Simulation summary

According to r2SCAN, monoclinic Ni$_{3}$Cd$_{2}$Sn$_{2}$ (space group C2/m) (remark: doubtful: it includes the strain energy of another functional's geometry) has a formation energy of -0.02 eV/atom. At the PBE level, the (11$\bar{2}$0) surface of rhombohedral PbSnSSe (space group R3m) (4.3 Å film) shows a calculated smallest valence-to-conduction band gap at the same k-point of 1.530 eV. According to r2SCAN, the (11-20) surface of In2CO (space group R3m) (5.5 Å film) has an EA of 4.77 eV. According to PBE, the (010) surface of monoclinic Si$_{2}$GeN$_{4}$ (space group P2$_{1}$/m) (4.5 Å film) has an ionization energy of 5.92 eV. At the PBEsol level, As substituting for Se in CuCNSe (space group R3m) (1 in 8) shows a lattice constant a of 3.974 angstrom, a c of 16.75 angstrom, an average distance from the dopant site to its nearest neighbor of 1.878 angstrom and a lattice volume change on a per-atom basis of -0.661 %. At the r2SCAN level, the (11$\bar{2}$0) surface of trigonal ordered HgSe$_{0.5}$Te$_{0.5}$ (space group P3m1) (8.8 Å film) shows an ionization energy of 5.34 eV. At the PBE level, tetragonal RuNiAgAl$_{2}$ (space group I4mm) shows a density of states within about 0.2 eV of the Fermi energy of 0.385 states/eV per atom. At the PBE+D3 level, the Al$_{\mathrm{As}}$[0] defect in CuAu-I In$_{0.5}$Al$_{0.5}$As (32-atom cell) (remark: doubtful) shows a total magnetization of the cell of 0.136 μ_B and a max. atomic spin moment m$_{s}$ of 0.011 μ_B. According to PBE, monoclinic CdZnMoWO$_{8}$ (space group P2) (remark: doubtful) has an electron band mass of 1.98 m₀. At the PBE+D3(BJ) level, a sheet of AuBr (space group P42/ncm) (1 layer) (remark: doubtful) shows a hole effective mass (harmonic mean over directions) of 0.532 m₀. At the LDA level, Bi substituting for Si in In2Si2O7 (space group C2/m) (1 in 6) shows a total magnetization of the cell of 1 μ_B and a max. atomic spin moment m$_{s}$ of 0.174 μ_B. At the vdW-DF-cx level, a two-dimensional crystal of tetragonal tin monoxide (1 layer) shows an EA of 2.18 eV. In experiments on SnO (P4/nmm), the electron affinity is 3.8 eV (printed film about 4 nm thick, UPS). At the r2SCAN level, monoclinic Fe$_{2}$TeSO$_{8}$F$_{2}$ (space group C2) (remark: not the ground state) shows an average volume per atom of 12.7 Å^3/atom. At the r2SCAN level, cubic BaAl$_{2}$ (space group Fd$\bar{3}$m) shows a density of states within about 0.4 eV of the Fermi energy of 0.464 states/eV per atom. According to PBE, a (001) film of Cu (about 7 Å thick, with Sb for the outermost Cu) has a density of states within about 0.2 eV of the Fermi energy of 0.371 states/eV per atom. At the B3LYP level, the Ti$_{\mathrm{Tl}}$ defect in rhombohedral thallium arsenic selenide (Tl$_{3}$AsSe$_{3}$) (space group R3m) (1 in 12) shows a calculated largest spacing between adjacent energy levels near the Fermi level of 1.645 eV, a calculated occupied-unoccupied gap of 1.645 eV, a total magnetization of the cell of 1 μ_B and a max. atomic spin moment m$_{s}$ of 0.771 μ_B. Measurements on undoped Tl3AsSe3 (R3m) find a band gap of 1.3 eV.